| crystal | space group | system | method | remark | log₁₀(N_vac/N_host) for a trapped Br fraction of 0.5 at T = 100 °C | log₁₀(N_vac/N_host) for a trapped Br fraction of 0.5 at T = 400 °C | log₁₀(N_vac/N_host) for a trapped Br fraction of 0.5 at T = 800 °C |
|---|---|---|---|---|---|---|---|
| TaN | #187 | Br at a vacancy trap on the N sublattice | PBEsol on rescaled r2SCAN geometries | not checked against measurements; the small cell strains the interstitial, raising its energy | -114.3 | -63.2 | -39.4 |